Calculated properties

crystal & space group & case & functional & remark & surface energy γ [J/m^2] \\
\hline
Bi2Sb & I4/mmm & (105) surface & r2SCAN+rVV10 & - & 0.40 \\
Be₂AlF₇(01-18) & R-3 & - & r2SCAN meta-GGA & perhaps lowered by a distortion & 0.74 \\
LiIrSe₂(0001) & P-3m1 & - & r2SCAN+rVV10 & may be polar & 1.14 \\
Hf₂AsSe₂(0001) & R-3m & - & r2SCAN+D4 & - & 0.12 \\
CaPb₅(010) & Cmmm & - & r2SCAN meta-GGA & - & 0.30 \\
wurtzite MnS(0001) & - & - & r2SCAN+rVV10 & may be polar & 1.06 \\
Ba₆CoSc₂Ta₃O₁₈(01-11) & P-3m1 & NM calculation & r2SCAN+rVV10 & may be polar & 1.72 \\
CdBe5Se6 & P-4m2 & (100) surface & r2SCAN meta-GGA & - & 0.47 \\
CsTaW₂N₆(103) & I4₁/amd & - & r2SCAN meta-GGA & may be polar & 1.48 \\
ScAgSn(331) & F-43m & - & r2SCAN meta-GGA & - & 1.36 \\
ScHfB₄(10-14) & P6/mmm & - & r2SCAN meta-GGA & - & 2.81 \\
KCdGaAs₂(100) & Pnma & - & r2SCAN+rVV10 & - & 0.55 \\
Fe5SiB2 & I4/mcm & (102) surface & r2SCAN meta-GGA & - & 2.35 \\
Ba₂LaGaSe₅(011) & Ima2 & - & r2SCAN meta-GGA & - & 0.54 \\
MgHfGa₂(211) & P4/mmm & - & DFT (PBEsol) & - & 1.35 \\
K₂ZnV₂O₇(201) & P-42₁m & - & r2SCAN+U & - & 0.51 \\
BiS₂(20-1) & C2/m & - & r2SCAN+rVV10 & - & 0.31 \\
IrTeSe(101) & Pnma & - & r2SCAN+rVV10 & - & 0.81 \\
Sr₂Pb(110) & Fm-3m & - & r2SCAN meta-GGA & - & 0.53 \\
Rb₄Pd₂PoSe₂S(012) & Pmm2 & - & r2SCAN+rVV10 & may be polar & 0.45 \\
YSiS3 & R-3 & (0001) surface & r2SCAN meta-GGA & - & 0.03 \\
Tm₃O₄F(111) & C2/c & - & r2SCAN meta-GGA & - & 0.90 \\
B₄C(20-1) & Cm & - & r2SCAN meta-GGA & may be polar & 2.90 \\
CaPt2Be2 & I4/mmm & (103) surface & DFT-LDA & - & 1.66 \\